Calculated properties

* hexagonal boron nitride [P-6m2, #187]: GGA-PBE (remark: doubtful: it includes the strain energy of another functional's geometry) E_f -1.3 eV per atom [measured: BN (hexagonal, P63/mmc): formation enthalpy -254.4 kJ/mol, or -1.318 eV/atom (298 K)]
* tetragonal CuCeSb2 [P4/nmm, #129]: PET-OMat-S (machine-learned potential) E_f -0.6 eV per atom
* ZrTiNbN3 [Imm2]: GGA-PBEsol (remark: doubtful: it includes the strain energy of another functional's geometry) E_f -1.6 eV per atom
* Li2TaNbO6 [Amm2]: GGA-PBEsol E_f -2.6 eV per atom
* monoclinic Sn2TiZrS8 [P2, #3], freestanding sheet, 1 layer: MACE-MPA-0+D3(BJ) (machine-learned potential) E_f -0.9 eV per atom
* B3 magnesium selenide: MACE-MPA-0 (machine-learned potential) E_f -1.3 eV per atom [measured: MgSe (phase not stated): formation enthalpy -65.2 kcal/mol (298 K)]
* triclinic Te7Se5 [P1, #1]: PET-OMat-S+D3(BJ) (machine-learned potential) E_f 0.0 eV per atom
* orthorhombic NbTa2CN2 [Amm2, #38]: DFT-LDA E_f -1.2 eV per atom
* rhombohedral SnHgNb3Ta3 [R3, #146]: LAK (remark: doubtful: it includes the strain energy of another functional's geometry) E_f 0.2 eV per atom
* cubic hafnium monophosphide [Fm-3m, #225]: r²SCAN (remark: doubtful: it includes the strain energy of another functional's geometry) E_f -1.4 eV per atom
* monoclinic NbScS4 [P2/m, #10], freestanding sheet, 1 layer: GGA-PBE (remark: doubtful: it includes the strain energy of another functional's geometry) E_f -1.3 eV per atom
* monoclinic VNbTaC2N [Pm, #6]: GGA-PBE (remark: doubtful: it includes the strain energy of another functional's geometry) E_f -0.4 eV per atom
* BaFe2Al9 [P6/mmm]: r²SCAN (remark: doubtful: it includes the strain energy of another functional's geometry) E_f -0.3 eV per atom
* rhombohedral BiNaTe2 [R-3m, #166]: SevenNet-l3i5 (machine-learned potential) E_f -0.6 eV per atom
* tetragonal In4La3Cl [I4/mcm, #140]: GGA-PBE (remark: doubtful: it includes the strain energy of another functional's geometry) E_f -0.9 eV per atom
* monoclinic CdZn4MgO6 [Cm, #8]: GGA-PBEsol E_f -1.6 eV per atom
* GeC4Si3 [P3m1]: rev-vdW-DF2 E_f 0.1 eV per atom
* RbGdSe2 [R-3m]: GGA-PBEsol E_f -1.7 eV per atom
* cubic PbSn3F8 [Pm-3m, #221]: PET-MAD-S 1.6 (machine-learned potential) E_f -2.4 eV per atom
* CuPt-ordered In2SbAs [R3m]: DFT-LDA (remark: doubtful: it includes the strain energy of another functional's geometry) E_f -0.1 eV per atom
* TiPtSi [Pnma]: AM05 (remark: doubtful: it includes the strain energy of another functional's geometry) E_f -1.1 eV per atom
* monoclinic Hf5ZrC2N4 [C2/m, #12]: GGA-PBEsol E_f -1.8 eV per atom
* GeSSe [P3m1], sheet, 1 layer: PBEsol+D3(BJ) E_f -0.2 eV per atom
* Pb3CdSe2Te2 [R3m]: PET-OMat-S (machine-learned potential) E_f -0.5 eV per atom
* triclinic Si3GeO8 [P1, #1]: GGA-PBEsol E_f -2.5 eV per atom
* CdI2-type iron diiodide: PET-OMat-S (machine-learned potential) (remark: not the ground state; doubtful: it includes the strain energy of another functional's geometry) E_f -0.2 eV per atom [measured: formation enthalpy -116 kJ/mol (trigonal)]
* rhombohedral GaAl3In2Y2O12 [R3, #146]: GGA-PBEsol E_f -2.6 eV per atom
* monoclinic Al2Ga4P5N [C2, #5]: r²SCAN E_f -0.6 eV per atom
* Sn3S5Se [R3]: PET-OMat-S+D3(BJ) (machine-learned potential) E_f -0.5 eV per atom
* monoclinic Ga3In3AsP5 [Cm, #8]: r²SCAN (remark: doubtful: it includes the strain energy of another functional's geometry) E_f -0.4 eV per atom
* monoclinic ZnMg2 [C2/c, #15]: MACE-MPA-0 (machine-learned potential) E_f 0.0 eV per atom
* monoclinic Ge2BiSb3Te2Se6 [Cm, #8]: GGA-PBEsol E_f -0.2 eV per atom